{"compound": "gas-phase dissociative ionization e⁻ + In(OEt) → In + OEt⁺ (rearranged) + 2 e⁻", "method": "PBE0-D3(BJ)//ωB97X-D3(BJ)", "remark": "not checked against measurements", "thermochemical threshold energy at 0 K [eV]": 9.62}
{"compound": "amorphous SiO2 with 4.1 OH/nm²", "system": "tricarbonyl(trimethylenemethane)ruthenium adsorbed on a full inhibitor layer of butyl(dimethylamino)dimethylsilane (bound by SiMe2(nBu)(NMe2) + H* → SiC6H15* + C2H7N; 2.1 per nm²), simulation cell cross-section 1.45 nm²", "method": "transition-state theory on optB88-vdW//r2SCAN+rVV10", "remark": "not checked against measurements; one patch of a glass that a learned potential made; the slab has a lower form; with estimated vibrations", "log10 of the rate constant of molecular desorption in s⁻¹ (150 °C)": 11.9, "log10 of the rate constant of molecular desorption in s⁻¹ (250 °C)": 13.0}
{"compound": "ionizing electron–Ag(N2) collision yielding N2⁺ + Ag + 2e in the gas phase", "method": "r2SCAN-D4//ωB97X-D3(BJ)", "remark": "not checked against measurements", "thermochemical threshold energy at 0 K [eV]": 15.58}
{"compound": "one Hf atom on free-standing monolayer h-BN with a single N vacancy", "method": "HSE06+rVV10 on r2SCAN+rVV10 geometries", "remark": "the same calculation in r2SCAN+rVV10 missed its lab check; the highest hop lies on one face, not in the crossing", "energy relative to the free atom (at the transition state for passing through) [eV]": -1.88, "energy relative to an adatom on the pristine sheet (at the transition state for passing through) [eV]": -1.10}
{"compound": "amorphous InGaZnO4 with a low mass density of 5.53 g cm⁻³", "system": "Ga atom (neighbours O at 1.86, 1.89 and 1.92 Å; H at 1.54 Å; nearest metal Ga at 2.75 Å; 1.54 Å from the defect) at an O vacancy holding one H (charge -1; as H on metal; the missing O was bonded to 3 In and 1 Ga; nearest metals Ga at 1.9 Å, In at 2.6 Å, In at 2.7 Å, In at 3.1 Å and Ga at 3.2 Å)", "method": "r2SCAN meta-GGA", "remark": "not checked against measurements; a learned potential made the glass; metals trap two of the electrons, and in HSE06 such forms are almost never as stable as charge +1; includes a lasting rearrangement of the glass; without the cell's charged background, about 0.2 eV higher per unit of positive charge; with the core hole its sign may differ", "initial-state Ga 1s binding-energy shift (relative to its element's mean in the defect-free film) [eV]": 0.47, "initial-state Ga 1s binding-energy shift (relative to the same atom without the defect) [eV]": 0.19}
{"compound": "free pair of neutral sulfur and barium atoms", "system": "lowest state found, E(AB) − E(A) − E(B)", "method": "scalar-relativistic PBE0", "remark": "not checked against measurements", "interaction energy (0.25 Å apart) [eV]": 9221.6, "interaction energy (0.3 Å apart) [eV]": 6111.0, "interaction energy (0.35 Å apart) [eV]": 4114.9, "interaction energy (0.4 Å apart) [eV]": 2882.6, "interaction energy (0.45 Å apart) [eV]": 2095.5, "interaction energy (0.5 Å apart) [eV]": 1570.8}
{"compound": "Nb", "space_group": "#229", "system": "N–vacancy complex, N adjacent to 6 Nb", "method": "r2SCAN meta-GGA", "shortest N-Nb distance [Å]": 2.08, "distance of N from the nearest ideal Nb site (an occupied one) [Å]": 1.57, "distance of N from the nearest vacated Nb site [Å]": 4.0}
{"compound": "anion dissociation (Ru(O)H⁻ → RuO + H⁻, gas phase)", "method": "ωB97M-V//ωB97X-D3(BJ)", "remark": "not checked against measurements; a ground state's spin is unsure", "dissociation energy at 0 K [eV]": 3.40}